Calculated properties

compound; system; theory; nearest-neighbor P-F distance (charge state +3) [angstrom]; phosphorus displacement from the lattice site in the +3 charge state [angstrom]; nearest-neighbor P-F distance (charge state +1) [angstrom]; phosphorus displacement from the lattice site in the +1 charge state [angstrom]; nearest-neighbor P-F distance (charge state 0) [angstrom]; phosphorus displacement from the lattice site in the 0 charge state [angstrom]
rutile MgF2; phosphorus at the magnesium position (P_Mg); r2SCAN; 1.61; 0.00; 1.70; 0.04; 2.00; 0.01